gaseous WO3⁺, doublet, cation of: tungsten trioxide; ωB97X-D3(BJ); harmonic vibrational wavenumber (mode 1 of 6, in increasing order) 205 1/cm; harmonic vibrational wavenumber (mode 2 of 6, in increasing order) 246 1/cm; harmonic vibrational wavenumber (mode 3 of 6, in increasing order) 368 1/cm; harmonic vibrational wavenumber (mode 4 of 6, in increasing order) 706 1/cm; harmonic vibrational wavenumber (mode 5 of 6, in increasing order) 1030 1/cm; harmonic vibrational wavenumber (mode 6 of 6, in increasing order) 1115 1/cm
CH4 adsorbed on Si(110), with one H on each top Si atom, coverage 0.80 per nm², intact; RPBE-D3//r2SCAN+rVV10 (remark: not checked against measurements); adsorption energy (negative if bound) -0.11 eV
monoclinic HfO2 in P21/c, interstitial Mn; DD-RSH-CAM; shortest Mn–O bond length, q = +4 1.80 Å; shortest Mn–O bond length, q = +3 1.83 Å; shortest Mn–O bond length, q = +2 1.89 Å; shortest Mn–O bond length, q = +1 2.03 Å; shortest Mn–O bond length, q = 0 2.05 Å; shortest Mn–O bond length, q = -1 2.06 Å
polar orthorhombic (Pca21) Hf0.5Zr0.5O2 with Ca on 3.12% of the cation sites and compensating vacancies on 1.56% of the O sites, (001) film at +1% biaxial strain, one quasi-random Zr16Hf15CaO63 cell, uniform polarization reversal through the tetragonal structure; r2SCAN meta-GGA (remark: not checked against measurements; the tetragonal structure is no minimum here, so the path may pass by others); E_reversed − E_initial (dopants fixed in place) 14.5 meV per formula unit; Psp (half the switching charge along c) 43.7 μC/cm2
NiAl in Pm-3m, Mn diffusing by the vacancy mechanism, on the Al sublattice, in a pair with one Al vacancy; PBEsol on r2SCAN geometries (remark: not checked against measurements; activation energies built on it missed their lab check); migration energy for three-dimensional diffusion 2.28 eV; highest saddle-point energy for solute jumps, relative to the most stable solute–vacancy pair 2.28 eV
H at an interstitial site in amorphous InGaZnO4 formed by cooling at 3 K/ps, 4-site average, hydroxyl O surrounded by 2 In and 1 Zn; HSE06 hybrid DFT (remark: a learned potential made the glass; not checked against measurements); lowest single-hop barrier for proton transfer to another O, charge +1 0.58 eV
fully OH-covered Si-face 4H-SiC(0001) surface (one OH on each surface Si), band of the Si-C stretch of CH3 bonded to Si (mixed with the rock of CH3 bonded to Si; 2 modes per cell) at the reacting site after the step O-H* + SiMe3(NMe2) → O-SiMe3* + HNMe2, 1.0 nm² surface cell; r2SCAN+rVV10 (remark: an idealized termination; the product may have lower forms); harmonic wave number of the lowest-energy mode in the band 670 1/cm; ν̃_harm of the band's highest-wavenumber component 680 1/cm
gas-phase reaction ZnCl2(OH2) → ZnCl2 + H2O; CCSD(T)//PBE0-D3(BJ) (remark: not checked against measurements); bond dissociation energy at 298 K (as an enthalpy) 57.4 kJ/mol